low-density non-crystalline InGaZnO$_{4}$ (mass density 4.75 g/cm³), O vacancy (charge +1; the missing O was bonded to 2 In and 1 Ga; nearest metals Ga at 1.7 Å, In at 2.3 Å, In at 2.3 Å, Ga at 3.3 Å and Zn at 3.3 Å) | hybrid DFT (HSE06) (remark: not checked against measurements; a learned potential made the glass) | relative energy referenced to the average of the two adjacent charge states (if positive, not stable at any Fermi level) 0.61 eV